Computed values

| Formula | System | Functional | Remark | E_rel of the initial state (ref. neutral DB alone, H₂(g) and one hole at the Si VB edge) [eV] | ETS − [E(DB⁰) + E(H₂, gas) + E(h⁺ at Si VBM)] [eV] | FS energy vs. bare neutral DB, H₂(g) and a hole at the Si VB edge [eV] |
|---|---|---|---|---|---|---|
| threefold-coordinated Si atom with one dangling bond and three O neighbours, near the interface between SiO₂ and Si(001) | 3.1 Å into the amorphous SiO2 from interface 1, total charge +1, reaction: Si-H + H on an anion → bare Si + H2 | r2SCAN meta-GGA | one path at one site in one model; the H2 is bound to the site; the same calculation in HSE06 missed its lab check | -0.93 | 0.10 | -0.07 |
| Si_2O≡Si dangling bond near the Si(001)/Al₂O₃ interface | 0.6 Å into the Si from interface 2, the lower (001) face of Si against Al2O3, total charge +1, reaction: Si-H + H in a bond of the channel → bare Si + H2 | HISS | one path at one site in one model; the same calculation in HSE06 missed its lab check | -0.63 | 0.54 | -0.37 |